Simulation summary

1. bare Ru(0001), surface Ru atom (bonded to 9 Ru, and to Br of the adsorbate; level with the adsorbate-free surface's top heavy atom; one of 3 alike) beside intact adsorbed SiBr4, coverage 0.99 per nm²: r2SCAN+rVV10 (remark: at best metastable, as a reacted form is lower) minimum Ru–Ru bond length 2.58 Å, largest bonded Ru–Ru distance 2.76 Å, bond length between surface Ru and adsorbate Br 2.62 Å